Simulation summary

compound	symmetry	functional	remark	result
KAsTe<sub>2</sub>	#166	r2SCAN+rVV10	the crystal is unstable	energy given off on taking up O2 5.24 eV per molecule
K3InP2	Ibam	r2SCAN+rVV10	-	energy given off on taking up O2 8.68 eV per molecule; mass that the first step takes up as O2 10.9 %